mBEEF predicts that a (100)-oriented tetragonal Zr$_{2}$Ag$_{3}$ surface (#129) (3.5 Å thick film) has a density of states within about 0.2 eV of the Fermi level of 0.902 states/eV per atom.

r2SCAN meta-GGA gives substitutional Si on the Al site (SiAl) (site 2 of 3) in monoclinic In$_{4}$Al$_{3}$P$_{3}$As$_{4}$ (#8) (substituted fraction x = 1/9) a lattice constant a of 7.155 Å, a lattice constant b of 4.135 Å, a lattice constant c of 23.65 Å, a mean distance from the doped site to its 4 nearest neighbours of 2.391 Å and a change in volume per atom of 0.049 %.

BEEF-vdW gives a (100)-oriented orthorhombic Co$_{3}$Al$_{2}$B$_{2}$ surface (#65) (5.8 Å thick film) (remark: doubtful: the cells may differ in a second way, such as a distortion that only some of them made, so their differences needn't come from the stated change) a net magnetic moment of 0.1 μB/atom.

HSE06 hybrid DFT gives the (11-20) surface of MgCd3STe3 (R3m) (4.5 Å film) a mean distance to the nearest neighbour of 2.639 Å, a distance between the film's outermost nuclei of 2.940 Å and a shortest distance between two atoms of 2.463 Å.

r2SCAN meta-GGA predicts that As substituting for Si (5-fold site) in La2ScPd4Si3 (C222) (1 in 9) has a density of states within about 0.4 eV of the Fermi level of 0.582 states/eV per atom.

DFT (PBEsol) gives a neutral Si antisite on the Ge site (SiGe) (6-fold site) in monoclinic ZrNi$_{3}$Ge$_{2}$Si$_{2}$ (#6) (32-atom simulation cell) a density of states within about 0.4 eV of the Fermi level of 0.433 states/eV per atom.

r2SCAN meta-GGA gives monoclinic LaRuRhSiP (#5) a volume of 17 Å³/atom.

vdW-DF2 predicts that a neutral Ga antisite on the Mg site (GaMg) (13-fold site) in hexagonal Mg$_{6}$CuGa$_{2}$ (#189) (vs. pure elements, 27 atoms/cell) (remark: doubtful: it includes the strain energy of another functional's geometry) has a formation energy of 0.3 eV.

r2SCAN meta-GGA predicts that tetragonal Sr$_{2}$Pt$_{3}$AgAl$_{4}$ (#115) has a density of states within about 0.4 eV of the Fermi level of 0.505 states/eV per atom.

DFT (PBEsol) predicts that a 2D slab of ZrTeS$_{4}$ has an ionization energy of 6.0 eV.

PET-MAD-S 1.6 (machine-learned potential) gives the (11-20) surface of RaWF6 (R-3m) (7.6 Å film) a surface energy of 0.3 J/m2.

r2SCAN meta-GGA gives monoclinic BaSr$_{3}$Mg$_{2}$Si$_{4}$O$_{14}$ (#8) a volume of 14 Å³/atom.